CoPt3 (Pm-3m), +2% biaxial strain in the (110) plane, other dimensions held by DFT-PBEsol → average nearest-neighbor distance ⟨d_NN⟩ 2.706 Å, minimum distance from Co to its nearest neighbors 2.706 Å, longest Co–X distance (X = first-shell neighbor) 2.760 Å
Cd3HgSSe3 (No. 156) by DFT-PBEsol → heat of formation -0.5 eV/atom
CaMnF6 (No. 148) by OFR2 → largest atomic spin magnetic moment 2.683 μB
CrFCl2 (No. 71), +2% biaxial strain in the (001) plane by DFT-HSE06 → hole effective mass m_h* harmonically averaged over directions 1.862 m_e, largest atomic spin magnetic moment 2.937 μB
InAlW2O8 (No. 164) by DFT-HSE06 → lattice parameter along the a axis 5.590 Å, c lattice constant 7.528 Å, density ρ 5.197 g/cc, average nearest-neighbor distance ⟨d_NN⟩ 1.886 Å
Ni4HfSi3 (No. 35) by OFR2 → density of states within about 0.2 eV of the Fermi energy 0.453 states/eV per atom
Ag2CoSiTe4 (No. 121), +2.4% biaxial strain in the (001) plane by PET-OMat-S (machine-learned potential) → E(ε) − E(0) 4.540 meV atom⁻¹, average in-plane normal stress (+ tensile, − compressive) 1.075 GPa
Sn2Ti2S3Te5 (No. 156) by DFT-HSE06 (remark: doubtful: it includes the strain energy of another functional's geometry) → heat of formation -0.4 eV/atom
La4As2SSe2 (No. 12), -2% uniaxial strain along [010] by DFT-r2SCAN → mean atomic volume 29 Å^3/atom
Ag2Cd3Sn (No. 12), on the lattice of Ag2In3Sn by DFT-r2SCAN → density of states within about 0.2 eV of the Fermi energy 0.322 states/eV per atom
SrP (No. 194), started as NiAs type by DFT (LDA) → density of states within about 0.2 eV of the Fermi energy 1.165 states/eV per atom, mean magnitude of the group velocity on the Fermi surface 3.037 10⁵ m/s
AgC6F5 (No. 63) by rev-vdW-DF2 → hole effective mass m_h* harmonically averaged over directions 0.972 m_e